Within TM, a sulfur dopant on an astatine site (site 3 of 3) in At₄Ta (C2/m) (sublattice concentration 1/24) (remark: doubtful: it includes the strain energy of another functional's geometry) is found to have a ΔE_sub of 0.01 eV.
Within DFT-r2SCAN, an indium dopant on a tantalum site in AlCo₂Ta (Fm3̄m) (sublattice concentration 1/8) is found to have a ΔE_sub of 1.70 eV.
Within OFR2, an antimony dopant on a germanium site (site 7 of 9) in Ge₉SiSn₂ (P3m1) (sublattice concentration 1/36) (remark: doubtful: it includes the strain energy of another functional's geometry) is found to have a ΔE_sub of 0.52 eV.
Within r2SCAN+D3(BJ)+SOC, As substituting for S (6-fold site) in AgBi2S3F (P21/m) (1 in 12) is found to have a ΔE_sub of 1.49 eV.
Within DFT-PBEsol, an antimony dopant on an aluminum site (site 1 of 3) in Al₅W (P6₃22) (sublattice concentration 1/30) is found to have a ΔE_sub of 1.72 eV.
An iridium dopant on an yttrium site in AlB2-type yttrium diboride (sublattice concentration 1/8) was studied in r2SCAN+rVV10, where its ΔE_sub equals 1.69 eV.
F substituting for S in Cu3AsS4 (P-43m) (1 in 16) was studied in DFT-r2SCAN, where its ΔE_sub equals -2.18 eV.
Within MACE-MPA-0 (machine-learned potential), a zinc dopant on a cobalt site in Co₄IrZr (F4̄3m) (sublattice concentration 1/16) is found to have a ΔE_sub of -0.02 eV.